First-principles data

| Compound | Functional | Remark | Result |
|---|---|---|---|
| CdMgS (Cd content 31.25%)–Ge heterointerface on a (110) Ge substrate | HSE06+SOC | this method failed a lab check: barrier for electrons | E$_{c}$(second layer) - E$_{c}$(first layer) -0.116 eV |
| InAlAs (In content 6.25%)–AlGaAs (Al content 18.75%) heterointerface on a (001) AlP$_{0.8125}$Sb$_{0.1875}$ substrate | HSE06+SOC | - | E$_{c}$(second layer) - E$_{c}$(first layer) 0.158 eV; E$_{v}$(first layer) - E$_{v}$(second layer) -0.405 eV; theoretical E$_{g}$(first layer) 1.836 eV; theoretical E$_{g}$(second layer) 1.589 eV |
| Al0.125Ga0.875P/Al0.25Ga0.75As on AlP(001) | HSE06+SOC | - | E$_{c}$(second layer) - E$_{c}$(first layer) 0.037 eV; E$_{v}$(first layer) - E$_{v}$(second layer) -0.604 eV; theoretical E$_{g}$(first layer) 2.181 eV; theoretical E$_{g}$(second layer) 1.614 eV |
| Al0.6875Ga0.3125P/GaAs0.25P0.75 on GaP(001) | HSE06+SOC | - | E$_{c}$(second layer) - E$_{c}$(first layer) 0.404 eV; E$_{v}$(first layer) - E$_{v}$(second layer) -0.620 eV; theoretical E$_{g}$(first layer) 2.203 eV; theoretical E$_{g}$(second layer) 1.987 eV |
| CdSeTe (Te content 50%)–CdS$_{0.1875}$Se$_{0.0625}$Te$_{0.75}$ heterointerface on a (110) MgTe substrate | HSE06+SOC | - | E$_{c}$(second layer) - E$_{c}$(first layer) 0.143 eV; E$_{v}$(first layer) - E$_{v}$(second layer) -0.099 eV; theoretical E$_{g}$(first layer) 1.037 eV; theoretical E$_{g}$(second layer) 1.081 eV |
| BiSc$_{0.75}$Y$_{0.25}$O$_{3}$–KTaO$_{3}$ heterointerface on a (001) NdScO$_{3}$ substrate | a dielectric-dependent hybrid+SOC | this method failed a lab check: barrier for electrons | E$_{c}$(second layer) - E$_{c}$(first layer) -0.561 eV |
| Ge/ZnS0.375Se0.3125Te0.3125 on GaAs(110) | HSE06+SOC | this method failed a lab check: barrier for electrons | E$_{c}$(second layer) - E$_{c}$(first layer) 0.143 eV |
| InGaP (In content 43.75%)–AlAsP (P content 81.25%) heterointerface on a (001) Al$_{0.125}$Ga$_{0.875}$As substrate | HSE06+SOC | - | E$_{c}$(second layer) - E$_{c}$(first layer) -0.445 eV; E$_{v}$(first layer) - E$_{v}$(second layer) 0.347 eV; theoretical E$_{g}$(first layer) 1.949 eV; theoretical E$_{g}$(second layer) 1.851 eV |
| Ba$_{0.5}$Ca$_{0.5}$Hf$_{0.25}$Ti$_{0.75}$O$_{3}$–BaTiO$_{3}$ heterointerface on a (001) AgNbO$_{3}$ substrate | a dielectric-dependent hybrid+SOC | this method failed a lab check: barrier for electrons | E$_{c}$(second layer) - E$_{c}$(first layer) 0.005 eV |
| AlN/In0.0625Al0.1875Ga0.75N on AlN(0001) | HSE06+SOC | - | E$_{c}$(second layer) - E$_{c}$(first layer) -1.430 eV; theoretical E$_{g}$(first layer) 5.636 eV; theoretical E$_{g}$(second layer) 3.364 eV |
| Al0.5Ga0.5Sb/In0.125Al0.125Ga0.75Sb on InAs(001) | HSE06+SOC | - | E$_{c}$(second layer) - E$_{c}$(first layer) -0.319 eV; E$_{v}$(first layer) - E$_{v}$(second layer) -0.211 eV; theoretical E$_{g}$(first layer) 1.177 eV; theoretical E$_{g}$(second layer) 0.647 eV |
| NaTaO$_{3}$–La$_{0.5}$Bi$_{0.5}$Al$_{0.25}$Sc$_{0.75}$O$_{3}$ heterointerface on a (001) SrTiO$_{3}$ substrate | a dielectric-dependent hybrid+SOC | this method failed a lab check: barrier for electrons | E$_{c}$(second layer) - E$_{c}$(first layer) 0.206 eV |